Crystal, Symmetry, Functional, V/N [Å³/atom]
Ti8Ru13Ge7, "R3m, rhombohedral", DFT (r2SCAN), 14
LaY3Hf2Ta2N10, "Amm2, orthorhombic", DFT (r2SCAN), 13